| Crystal | Symmetry | Theory | Remark | Result |
|---|---|---|---|---|
| Gd6C3Cl5 | C2/m | r2SCAN | - | density of states at the Fermi level 0.11 per eV per atom |
| Mg3NiO4 | Cmmm | r²SCAN+U | - | hole effective mass along the a axis 1.2 m_e; hole effective mass along the b axis 2.5 m_e; c-axis hole mass mh,c 2.9 m_e |
| Li2AcRhH8 | P-3m1 | r2SCAN | - | ΔHf -0.5 eV per atom |
| MgGa5Al | P4/mmm | r2SCAN | - | imaginary part of the dielectric constant due to interband transitions at 3 eV 10; imaginary part of the dielectric constant due to interband transitions at 5 eV 2.2 |
| LiSc3Ru2 | P4/mmm | r2SCAN | - | ΔHf -0.5 eV per atom |
| Sr3Cu4Zn7 | C2/m | r2SCAN | - | ħω_p 4.88 eV; Fermi velocity vF (rms) 5.92 ×10⁵ m/s; electrical resistivity times electron MFP 13.7 ×10⁻¹⁶ Ω m²; ħω_p,min 3.79 eV; maximum Drude plasma frequency 5.46 eV; best-axis ρλ 11.4 ×10⁻¹⁶ Ω m² |
| wurtz-stannite Ag2CdGeS4 | - | r2SCAN | - | average Ag Bader charge 0.44 e; average Cd Bader charge 0.96 e; average Ge Bader charge 1.43 e; average S Bader charge -0.82 e |
| SrPt2Ga5 | Immm | r2SCAN | metallic, and in good metals electrons carry most of the heat | B/G 2.04; compressional wave velocity 3.93 km s⁻¹; transverse sound velocity 2.14 km s⁻¹; Debye velocity 2.39 km s⁻¹; Debye temperature TD 267 K; κL,min 0.64 W m-1 K-1 |
| Ag5BiO5 | C2/m | r2SCAN | - | ΔHf -0.4 eV per atom |
| Ag5Au3 | Cmmm | r2SCAN | - | colour parameter L* 95; colour parameter a* -6; colour coordinate b* 30; CIELAB chroma C* 30 |
| LaNiIn | P-62m | r2SCAN | - | dNN(Ni–In) 2.72 Å; dNN(La–Ni) 3.04 Å |
| Ca8Au2Bi | C2/m | r2SCAN | - | real part of the dielectric function at 633 nm -6.3; dielectric loss factor ε″ at 633 nm wavelength 11 |
| Li4PdCrO6 | C2 | r2SCAN | - | site-averaged Cr spin moment (incl. induced contributions) 2 Bohr magnetons |
| Sr2MgIn3Ga4 | P-4m2 | r2SCAN | - | unscreened free-electron (Drude) plasma energy 4.23 eV; minimum principal-axis bare plasma energy ħω_p,min 2.38 eV; lowest plasmon frequency 11.85 eV; αs (opaque sample) 40 %; visible light transmittance of a 10 nm film 17 %; bandwidth of hyperbolic dispersion 0.00 eV |
| ordered Cs0.5Rb0.5CdSb | P-3m1 | HSE06 | - | calculated bandgap energy 0.8 eV |
| Cu3Au-type Mn3Sb | - | r2SCAN | - | magnetization 0.57 T; degree of spin polarisation at the Fermi energy -49 % |